First-principles data

1. (010)-oriented Pb3Se2Te surface [C2/m], film 13.4 angstroms in thickness: r2SCAN meta-GGA (remark: doubtful: it includes the strain energy of another functional's geometry) surface formation energy 0.33 J/m2
2. Hf2Zr2C3N [R-3m], (11-20) surface, 8.2 Å film: DFT (PBEsol) surface formation energy 3.52 J/m2
3. stishovite (silicon(IV) oxide) [P42/mnm], (101) surface, film 9.0 angstroms in thickness: SevenNet-0 (machine-learned potential) surface formation energy 1.76 J/m2 [experimental value: SiO2 (phase not stated): mean surface energy = 0.2577 J/m² (powder, filler surface in air, sum of dispersion and polar components, gravimetric wetting measurement)]
4. titanium(II) selenide (TiSe) [Pnma], (001) surface, film 9.4 angstroms in thickness: r2SCAN meta-GGA surface formation energy 1.11 J/m2
5. (110)-oriented InSc3N4 surface [P4/mmm], film 11.4 angstroms in thickness: DFT (PBE) surface formation energy 1.00 J/m2
6. (11-20)-oriented Ge2SiC surface [P3m1], film 8.8 angstroms in thickness: DFT-LDA (remark: doubtful: it includes the strain energy of another functional's geometry) surface formation energy 0.61 J/m2
7. gallium mononitride (GaN) [R-3m], (11-20) surface, film 6.3 angstroms in thickness: DFT (PBEsol) surface formation energy 1.64 J/m2
8. (001)-oriented MgK2H2F2 surface [I4/mmm], film 6.6 angstroms in thickness: DFT (PBEsol) surface formation energy 0.14 J/m2
9. (100)-oriented tetragonal Ni2BaAs2 surface [I4/mmm], film 4.1 angstroms in thickness: DFT (PBEsol) surface formation energy 0.79 J/m2
10. (110)-oriented Al2NiCo surface [P4/mmm], film 8.2 angstroms in thickness: DFT-LDA (remark: doubtful: it includes the strain energy of another functional's geometry) surface formation energy 2.12 J/m2
11. PtNi3Al4 [Cmmm], (100) surface, 14.6 Å film: r2SCAN meta-GGA (remark: doubtful: it includes the strain energy of another functional's geometry) surface formation energy 2.28 J/m2
12. (100)-oriented GaIn2AsSb2 surface [Imm2], film 8.9 angstroms in thickness: r2SCAN meta-GGA (remark: doubtful: it includes the strain energy of another functional's geometry) surface formation energy 0.44 J/m2
13. Sb2STe2 [C2/m], (010) surface, 4.1 Å film: DFT (PBE) surface formation energy 0.08 J/m2
14. (10-10)-oriented MoTiN2 surface [P-3m1], film 7.4 angstroms in thickness: DFT (PBE) (remark: doubtful: it includes the strain energy of another functional's geometry) surface formation energy 1.98 J/m2
15. vacancy-ordered double perovskite cesium hexabromoplatinate(IV) [Fm-3m], (110) surface, film 11.3 angstroms in thickness: r2SCAN+D3(BJ)-ATM surface formation energy 0.19 J/m2
16. (001)-oriented Pt2Mo-type Ni2V surface [Immm], film 7.4 angstroms in thickness: r2SCAN meta-GGA (remark: doubtful: it includes the strain energy of another functional's geometry) surface formation energy 3.00 J/m2
17. Ta [Im-3m], (110) surface, 18.6 Å film: EAM (force field) surface formation energy 1.97 J/m2 [experimental value: Ta (bcc, Im-3m): mean surface energy = 2.8 J/m²]
18. (11-20)-oriented SnCdLi2Ge2 surface [R3m], film 4.5 angstroms in thickness: PET-OMAD-S (machine-learned potential) surface formation energy 0.55 J/m2
19. (100)-oriented NiPtGe2 surface [Pmn21], film 3.6 angstroms in thickness: rev-vdW-DF2 (remark: doubtful: it includes the strain energy of another functional's geometry) surface formation energy 1.11 J/m2
20. (010)-oriented Pt2GeSi surface [P21/m], film 7.4 angstroms in thickness: DFT-LDA (remark: doubtful: it includes the strain energy of another functional's geometry) surface formation energy 1.56 J/m2
21. zinc monoxide (ZnO) [P42/mnm], (100) surface, film 8.3 angstroms in thickness: r2SCAN meta-GGA surface formation energy 0.76 J/m2
22. (110)-oriented MoZnBa2O6 surface [Fm-3m], film 11.6 angstroms in thickness: DFT (PBE) surface formation energy 0.69 J/m2
23. (110)-oriented zinc-blende gallium bismide surface [F-43m], film 11.2 angstroms in thickness: PET-OMAD-S (machine-learned potential) surface formation energy 0.35 J/m2
24. copper diphosphide (CuP2) [P21/c], (001) surface, film 10.5 angstroms in thickness: MACE-MPA-0 (machine-learned potential) surface formation energy 0.88 J/m2